Calculated properties

crystal; system; functional; remark; result
CCHCHCC/Mo(111); -; optB88-vdW//rev-vdW-DF2; the same calculation in rev-vdW-DF2 missed its lab check; formation energy (against CH4(g) and H2(g)) 4.44 eV
CH3CH(CH3)C(CH3)CH3/Ru(10-11); -; optB88-vdW//rev-vdW-DF2; the same calculation in rev-vdW-DF2 missed its lab check; formation energy (against CH4(g) and H2(g)) 2.99 eV
an interstitial O2 molecule in amorphous InGaZnO4 of low density (4.75 g/cm³); at a site beside a void where it rests at charge 0 as a triplet O2 molecule, with O bonded to no metal, and O bonded to Zn at 2.49 Å, Fermi level at the conduction band minimum, against O2 gas; DD-PBE0; "a learned potential made the glass; not checked against measurements, and a related check on crystals missed; without dispersion; one site in one model"; "formation energy (charge 0) -0.02 eV; formation energy (charge -1) -1.24 eV; formation energy (charge -2) -1.58 eV"
NH/Ir(211); -; r2SCAN+rVV10//rev-vdW-DF2; the same calculation in rev-vdW-DF2 missed its lab check; formation energy (against NH3(g) and H2(g)) -0.44 eV
CH3C(C)CH/Rh(111); -; RPBE//rev-vdW-DF2; the same calculation in rev-vdW-DF2 missed its lab check; formation energy (against CH4(g) and H2(g)) 4.83 eV